Computed values

transition-state theory on HSE06-D3(BJ)//r2SCAN+rVV10 run on α-cristobalite SiO2(101) with 4.9 single silanols per nm², reaction O-GaEt(OH)* + H2O → O-Ga(OH)2* + C2H6 (co-reactant's ligand exchange; following O-H* + GaEt3 → O-GaEt2* + C2H6 and then O-GaEt2* + H2O → O-GaEt(OH)* + C2H6; the grafted Ga is bonded to one O and one OH of the surface), 1.63 nm² cell (remark: r2SCAN+rVV10 missed its lab check on barriers; a higher saddle may lie on the way) finished: common logarithm of the reaction rate in s⁻¹ per open site under 1 Torr of reactant gas at 200 °C = -7.5, common logarithm of the reaction rate in s⁻¹ per open site under 1 Torr of reactant gas at 300 °C = -5.8, common logarithm of the reaction rate in s⁻¹ per open site under 1 Torr of reactant gas at 400 °C = -4.5, base-10 log of the elementary-step rate constant, in s⁻¹, from the adsorbed initial state at 100 °C = -11.2, base-10 log of the elementary-step rate constant, in s⁻¹, from the adsorbed initial state at 200 °C = -5.9, base-10 log of the elementary-step rate constant, in s⁻¹, from the adsorbed initial state at 300 °C = -2.5
transition-state theory on RPBE//r2SCAN+rVV10 run on β-Si3N4(0001) with 6.0 NH2 and 6.0 NH per nm², reaction N-H* + SiH3Cl → N-SiH3* + HCl (first ligand exchange), 1.50 nm² cell (remark: r2SCAN+rVV10 missed its lab check on barriers) finished: common logarithm of the reaction rate in s⁻¹ per open site under 1 Torr of reactant gas at 100 °C = -12.6, common logarithm of the reaction rate in s⁻¹ per open site under 1 Torr of reactant gas at 200 °C = -9.8, common logarithm of the reaction rate in s⁻¹ per open site under 1 Torr of reactant gas at 300 °C = -7.9, common logarithm of the reaction rate in s⁻¹ per open site under 1 Torr of reactant gas at 400 °C = -6.5